| formula | theory | formation energy referenced to the atom in crystalline Si [eV] | hop reaction energy (EFS − EIS) [eV] | hopping barrier [eV] |
|---|---|---|---|---|
| Si hopping along O-Si⁴⁺-O at a Si(001)/SiO2 interface, model A (around 1: Si-O-Si 118° and 132°) | HSE06 | 4.81 | -0.910 | 0.85 |